First-principles data

monoclinic HfO2 [P21/c, No. 14], C_O–C_O pair by r²SCAN (remark: C_O–C_O(+4) has rearranged away from the named sites; a level of C_O–C_O may be missing) -> charge-state transition level (4+/2+) referenced to the VBM 0.99 eV
tuite (Ca3(PO4)2), O_i defect by DD-RSH-CAM -> charge-state transition level (+/0) referenced to the VBM 2.50 eV, donor ionization energy (+/0) 7.05 eV, charge-state transition level (0/2-) referenced to the VBM 4.73 eV, charge-state transition level (0/2-) under the CBM 4.81 eV
monoclinic Ca2ScRuO6 [P21/c, No. 14], (0 1 0) slab, top layer O, then O and Ca by r²SCAN -> local magnetic moment of the topmost Ru atoms 1.35 μB
beta1-Cu3Al [Fm-3m], dilute Sc solute by r²SCAN (remark: it replaces Al; with a chemical potential of -0.61 eV for the replaced atom) -> solution energy relative to the elemental solute -0.07 eV